Computed values

Ag2MgSnTe4 in I-4 / HSE06 / calculated minimum direct energy gap: 1.06 eV
Hf3B4O12 in I-43d / HSE06 / calculated minimum direct energy gap: 6.76 eV
LuLi3At6 in C2 / HSE06 / calculated minimum direct energy gap: 3.50 eV
ZnHgMg2Sb4 in Pc / HSE06 / calculated minimum direct energy gap: 0.97 eV
CrGaO3 in R3c / HSE06 / calculated minimum direct energy gap: 4.43 eV / calculated Eg^SOC: 4.43 eV
Zn5Hg3Se8 in Pm / HSE06 / calculated minimum direct energy gap: 1.21 eV / calculated Eg^SOC: 1.12 eV
Mo2BaK2O8 in R-3m / HSE06 / calculated minimum direct energy gap: 6.12 eV
Li2MgNb4Ru4Ge4 in P-42m / HSE06 / calculated minimum direct energy gap: 1.78 eV / theoretical density: 8.22 g/cm³ / signed distance to the hull of all other phases (positive above): 26 meV atom⁻¹
KCaH3 in Pnma / HSE06 / calculated minimum direct energy gap: 4.52 eV
Ti3Ca2O8 in C2/m / HSE06 / calculated minimum direct energy gap: 4.69 eV / theoretical density: 3.67 g/cm³ / signed distance to the hull of all other phases (positive above): -5 meV atom⁻¹
GaInCaO4 in P21/c / HSE06 / calculated minimum direct energy gap: 4.24 eV / theoretical density: 6.03 g/cm³
GeSi in P63mc / HSE06 / calculated minimum direct energy gap: 1.32 eV
GaAuZn2Te4 in I-42m / HSE06 / calculated minimum direct energy gap: 1.32 eV
Be2Sn2AsP3 in C2 / HSE06 / calculated minimum direct energy gap: 1.62 eV
Mg3N2 in R3m / HSE06 / calculated minimum direct energy gap: 2.32 eV; vs lab value: Mg3N2 (anti-bixbyite, Ia-3): band gap = 2.8 eV
SnPb2GeS4 in R3m / HSE06 / calculated minimum direct energy gap: 0.67 eV